Calculated properties

| formula | system | method | remark | segregation energy from substitutional solution in bulk iridium (negative when the solute is bound) [eV] |
|---|---|---|---|---|
| silicon at the Σ5 (310)[001] symmetric tilt grain boundary in fcc iridium | substitutional at an Ir site 2.3 Å from the GB plane, one solute per 0.94 nm² | DFT (r2SCAN) | this method missed its lab check | -0.24 |